[PBEsol ΔSCF on r²SCAN+rVV10 geometries] bare Ir(111), O atom (bonded to C, and to Ir of the surface) of intact adsorbed acetone, coverage 0.98 per nm² (remark: not checked against measurements): core-level O 1s binding-energy shift (relative to O bonded to C in gaseous acetone, after adding the adsorbate-free surface's work function) = -0.26 eV
[r²SCAN ΔSCF on HSE06 geometries] amorphous Al₂O₃ film on amorphous InGaZnO₄, O atom (bonded to 3 Al at 1.78 to 1.89 Å; 2.9 Å from the defect's centre; 5.3 Å into the amorphous Al2O3 from the interface) at an O vacancy with added Cl (charge +1; 5.2 Å into the amorphous Al2O3 from the interface) in a stack (remark: atoms' shifts narrowly missed their lab check; one small model of the interface; the band offset between the layers probably has the wrong sign): core-level O 1s binding-energy shift (relative to the mean line inside the amorphous InGaZnO4 without the defect) = 1.32 eV
[r²SCAN ΔSCF] sinoite (disilicon dinitride oxide), P_{Si}, charge +1, atom: O with 1 P at 1.56 Å and 1 Si at 1.69 Å, 1.6 Å from the defect (remark: such values missed their lab check): core-level O 1s binding-energy shift (relative to the perfect crystal) = 1.75 eV, initial-state part of the O 1s shift (relative to the perfect crystal) = 1.84 eV, final-state (screening) part of the O 1s shift (relative to the perfect crystal) = -0.09 eV
[PBEsol ΔSCF on r²SCAN geometries] α-Al2O3 [R-3c], Zn on Al's site next to a vacancy of O, charge +1, atom: O with 3 Al at 1.80 to 1.97 Å and 1 Zn at 2.10 Å, 2.1 Å from the defect (remark: such values missed their lab check): core-level O 1s binding-energy shift (relative to the perfect crystal) = 0.09 eV
[PBEsol ΔSCF on r²SCAN geometries] rutile tin dioxide, (Ga_{Sn} + Ta_{Sn}) complex, charge 0, atom: O with 1 Ta at 1.93 Å, 1 Sn at 2.08 Å and 1 Ga at 2.16 Å, 1.9 Å from the defect (remark: such values missed their lab check): core-level O 1s binding-energy shift (relative to the perfect crystal) = -0.02 eV
[r²SCAN ΔSCF] α-quartz silica [#154], (As_{Si} + S_{O}) complex, charge +1, atom: O with 1 Si at 1.68 Å and 1 As at 1.69 Å, 1.7 Å from the defect (remark: such values missed their lab check): core-level O 1s binding-energy shift (relative to the perfect crystal) = 1.70 eV, initial-state part of the O 1s shift (relative to the perfect crystal) = 2.36 eV, final-state (screening) part of the O 1s shift (relative to the perfect crystal) = -0.66 eV
[PBEsol ΔSCF on r²SCAN geometries] β-silicon nitride [#176], (Si_{N} + Oᵢ) complex, charge -3, on the N site with 3 Si at 1.73 to 1.74 Å, atom: O with 3 Si at 1.77 to 1.85 Å and 1 N at 2.23 Å, part of the defect (remark: such values missed their lab check): core-level O 1s binding-energy shift (relative to O on N's site at charge +1) = -5.02 eV
[r²SCAN ΔSCF] Ga-Zn-O in the amorphous phase (Ga:Zn at. ratio 5:1), O atom (neighbours Ga at 1.80 Å (which has 4 O), Ga at 1.82 Å (5 O), Ga at 2.26 Å (5 O); 2.73 Å from the defect) at interstitial H (charge -1; as H on metal; nearest metals Ga at 1.7 Å, Ga at 2.0 Å, Ga at 2.2 Å, Ga at 2.7 Å and Ga at 2.9 Å) (remark: not checked against measurements; a learned potential made the glass; usually not the lowest form at this charge; without the cell's charged background, about 0.2 eV higher per unit of positive charge): core-level O 1s binding-energy shift (relative to its element's mean in the defect-free film) = -0.53 eV
[HSE06 ΔSCF on r²SCAN geometries] amorphous In2O3, O atom (of a hydroxyl; neighbours In at 2.20 Å (which has 6 O), In at 2.21 Å (5 O), In at 2.36 Å (5 O); H at 0.989 Å; 0.99 Å from the defect) at interstitial H (charge -1; as a hydroxyl; nearest metals In at 2.2 Å, In at 2.4 Å, In at 2.5 Å, In at 3.0 Å and In at 3.4 Å) (remark: a learned potential made the glass; it may ionize in a larger cell; metals trap two of the electrons, and in HSE06 such forms are almost never as stable as charge +1; without the cell's charged background, about 0.2 eV higher per unit of positive charge): core-level O 1s binding-energy shift (relative to its element's mean in the defect-free film) = 1.23 eV
[HSE06 ΔSCF on r²SCAN geometries] a-In–Ga–Zn–O with cation ratio In:Ga:Zn = 5:1:3, O atom (of a hydroxyl; neighbours In at 2.25 Å (which has 6 O), In at 2.33 Å (5 O), In at 2.42 Å (6 O); H at 0.988 Å; 0.99 Å from the defect) at interstitial H (charge -1; as a hydroxyl; nearest metals Zn at 2.6 Å, In at 2.8 Å, In at 2.9 Å, In at 3.1 Å and In at 3.1 Å) (remark: a learned potential made the glass; metals trap two of the electrons, and in HSE06 such forms are almost never as stable as charge +1; includes a lasting rearrangement of the glass; without the cell's charged background, about 0.2 eV higher per unit of positive charge): core-level O 1s binding-energy shift (relative to its element's mean in the defect-free film) = 0.42 eV
[r²SCAN ΔSCF] amorphous In-Ga-Zn oxide (In:Ga:Zn = 1:4:1), O atom (neighbours Ga at 1.83 Å (which has 4 O), Ga at 1.92 Å (5 O), Ga at 1.98 Å (5 O)), defect-free, quenched sample 1 (remark: not checked against measurements; a learned potential made the glass): core-level O 1s binding-energy shift (relative to its element's mean in the defect-free film) = -0.27 eV
[PBEsol ΔSCF on r²SCAN geometries] monoclinic gallium oxide, (Oᵢ + Oᵢ) complex, charge +2, on the O site with 3 Ga at 1.84 to 1.94 Å, atom: O with 2 O at 1.42 to 1.44 Å, part of the defect (remark: such values missed their lab check; less sure, as charge may have moved towards the hole): core-level O 1s binding-energy shift (relative to the mean over O's sites in the perfect crystal) = 5.19 eV
[r²SCAN ΔSCF] In-Zn-O in the amorphous phase (In:Zn at. ratio 1:3), O atom (of a hydroxyl; neighbours Zn at 1.95 Å (which has 4 O), Zn at 1.98 Å (4 O), In at 2.28 Å (4 O); H at 1.030 Å; 1.03 Å from the defect) at interstitial H (charge -1; as a hydroxyl; nearest metals Zn at 2.3 Å, Zn at 2.3 Å, Zn at 2.4 Å, Zn at 2.5 Å and Zn at 2.7 Å) (remark: a learned potential made the glass; it may ionize in a larger cell; metals trap two of the electrons, and in HSE06 such forms are almost never as stable as charge +1; includes a lasting rearrangement of the glass; without the cell's charged background, about 0.2 eV higher per unit of positive charge): core-level O 1s binding-energy shift (relative to its element's mean in the defect-free film) = 0.57 eV
[PBEsol ΔSCF on r²SCAN+rVV10 geometries] pristine (010) facet of Pnma NiSi (smallest lattice constant b), O atom (bonded to H and C, and to Ni of the surface) of intact adsorbed acetic acid, coverage 0.89 per nm² (remark: not checked against measurements; the thin slab distorts; the surface is metastable, as it has a lower form; at best metastable, as a reacted form is lower): core-level O 1s binding-energy shift (relative to O bonded to H and C in gaseous AcOH, after adding the adsorbate-free surface's work function) = -2.65 eV
[HSE06 ΔSCF on r²SCAN geometries] wurtzite zinc oxide [#186], S_{O}, charge 0, atom: O with 4 Zn at 1.98 Å, 5.2 Å from the defect (remark: such values missed their lab check): core-level O 1s binding-energy shift (relative to the perfect crystal) = 0.02 eV
[LAK ΔSCF on r²SCAN geometries] a-In–Ga–Zn–O with cation ratio In:Ga:Zn = 1:3:2, O atom (neighbours Ga at 1.83 Å (which has 4 O), Ga at 1.84 Å (4 O)), defect-free, quenched sample 3 (remark: not checked against measurements; a learned potential made the glass): core-level O 1s binding-energy shift (relative to its element's mean in the defect-free film) = -0.34 eV
[PBEsol ΔSCF on HSE06 geometries] SiO₂/4H-SiC(112̄0) interface, O atom (bonded to 2 Si at 1.63 to 1.64 Å with an angle of 138°; 2.7 Å from the defect's centre; 3.7 Å into the amorphous SiO2 from the interface) at interstitial C (charge 0; 4.7 Å into the amorphous SiO2 from the interface) in a stack (remark: atoms' shifts narrowly missed their lab check; one small model of the interface): core-level O 1s binding-energy shift (relative to the same atom without the defect) = -0.14 eV, initial-state part of the O 1s shift (relative to the same atom without the defect) = 0.05 eV, final-state (screening) part of the O 1s shift (relative to the same atom without the defect) = -0.19 eV
[HSE06 ΔSCF on r²SCAN geometries] amorphous InGaZnO4, O atom (of those within 4 Å) whose 1s level changes most at an O vacancy (charge +2) (remark: not checked against measurements; a learned potential made the glass; without the cell's charged background, about 0.2 eV higher per unit of positive charge; some sites include a lasting rearrangement of the glass): core-level O 1s binding-energy shift (relative to its element's mean in the defect-free film, mean over the 6 sites where it's bonded to 3 In and 1 Ga) = 0.24 eV, core-level O 1s binding-energy shift (relative to its element's mean in the defect-free film, mean over the 4 sites where it's bonded to 3 In and 1 Zn) = 0.23 eV, core-level O 1s binding-energy shift (relative to its element's mean in the defect-free film, mean over the 6 sites where it's bonded to 1 In and 2 Ga) = 0.58 eV, core-level O 1s binding-energy shift (relative to its element's mean in the defect-free film, mean over the 6 sites where it's bonded to 1 In, 1 Ga and 1 Zn) = 0.34 eV, core-level O 1s binding-energy shift (relative to its element's mean in the defect-free film, mean over the 9 sites where it's bonded to 1 In, 1 Ga and 2 Zn) = 0.65 eV, core-level O 1s binding-energy shift (relative to its element's mean in the defect-free film, mean over the 3 sites where it's bonded to 1 In and 2 Zn) = -0.14 eV
[LAK ΔSCF on r²SCAN geometries] a-In–Ga–Zn–O with cation ratio In:Ga:Zn = 10:1:1, O atom (of those within 4 Å) whose 1s level changes most at an O vacancy (charge 0) (remark: not checked against measurements; a learned potential made the glass; most sites may ionize in a larger cell; some sites include a lasting rearrangement of the glass): core-level O 1s binding-energy shift (relative to its element's mean in the defect-free film, mean over 14 sites) = 0.05 eV, core-level O 1s binding-energy shift (relative to its element's mean in the defect-free film, lowest of 14 sites) = -0.61 eV, core-level O 1s binding-energy shift (relative to its element's mean in the defect-free film, highest of 14 sites) = 0.52 eV, scatter (1σ) of the core-level O 1s binding-energy shift (over 14 sites) = 0.41 eV, core-level O 1s binding-energy shift (relative to its element's mean in the defect-free film, mean over the 3 sites where it's bonded to 2 In and 1 Ga) = 0.35 eV, core-level O 1s binding-energy shift (relative to its element's mean in the defect-free film, mean over the 5 sites where it's bonded to 4 In) = 0.00 eV
[PBEsol ΔSCF on r²SCAN geometries] monoclinic HfO2 [P21/c], Y on Hf's site next to interstitial H, charge 0, atom: O with 1 H at 0.98 Å, 2 Hf at 2.14 to 2.24 Å, 1 Y at 2.27 Å and 1 O at 2.57 Å, 1.0 Å from the defect (remark: such values missed their lab check): core-level O 1s binding-energy shift (relative to the same site in the perfect crystal) = 1.95 eV, core-level O 1s binding-energy shift (relative to the mean over O's sites in the perfect crystal) = 1.72 eV
[PBEsol ΔSCF on HSE06 geometries] SiO₂ on the (001) surface of relaxed Si₀.₅Ge₀.₅, O atom (bonded to 2 Si at 1.62 to 1.68 Å with an angle of 117°; 3.1 Å from the defect's centre; 0.4 Å into the amorphous SiO2 from the interface) at a Ge dangling bond (backed by two Si and one Ge) (charge 0; spin moment 1 μB; 1.4 Å into the Si0.5Ge0.5 from the interface) in a stack (remark: atoms' shifts narrowly missed their lab check; one small model of the interface; the alloy is an ordered stand-in; the mean of any spin-split line): core-level O 1s binding-energy shift (relative to the same atom without the defect) = -0.04 eV
[LAK ΔSCF on r²SCAN geometries] In-Zn-O in the amorphous phase (In:Zn at. ratio 1:2), O atom (neighbours Zn at 1.95 Å (which has 4 O), In at 2.02 Å (5 O), In at 2.04 Å (4 O); 2.39 Å from the defect) at an O vacancy (charge +2; the missing O was bonded to 3 In and 1 Zn; nearest metals In at 2.3 Å, Zn at 2.5 Å, In at 2.7 Å, In at 3.2 Å and In at 3.3 Å) (remark: not checked against measurements; a learned potential made the glass; without the cell's charged background, about 0.2 eV higher per unit of positive charge): core-level O 1s binding-energy shift (relative to its element's mean in the defect-free film) = 0.28 eV
[r²SCAN ΔSCF] amorphous In-Ga-Zn oxide (In:Ga:Zn = 2:1:2), O atom (of a hydroxyl; neighbours Zn at 2.08 Å (which has 5 O), In at 2.29 Å (4 O); H at 0.967 Å; 0.97 Å from the defect) at interstitial H (charge -1; as a hydroxyl; nearest metals Zn at 2.5 Å, In at 2.7 Å, Ga at 2.7 Å, Ga at 2.9 Å and Ga at 3.0 Å) (remark: a learned potential made the glass; it may ionize in a larger cell; metals trap two of the electrons, and in HSE06 such forms are almost never as stable as charge +1; includes a lasting rearrangement of the glass; without the cell's charged background, about 0.2 eV higher per unit of positive charge): core-level O 1s binding-energy shift (relative to its element's mean in the defect-free film) = 0.71 eV
[HSE06 ΔSCF on r²SCAN geometries] amorphous In-Ga-Zn oxide (In:Ga:Zn = 1:1:2), O atom (neighbours Zn at 1.95 Å (which has 4 O), In at 2.18 Å (6 O), In at 2.20 Å (4 O), In at 2.23 Å (5 O); 2.85 Å from the defect) at an O vacancy holding two H (charge 0; as two H on metals; the missing O was bonded to 2 In and 2 Zn; nearest metals Zn at 1.8 Å, In at 2.2 Å, In at 2.4 Å, Zn at 3.0 Å and Ga at 3.4 Å) (remark: not checked against measurements; a learned potential made the glass): core-level O 1s binding-energy shift (relative to its element's mean in the defect-free film) = 0.35 eV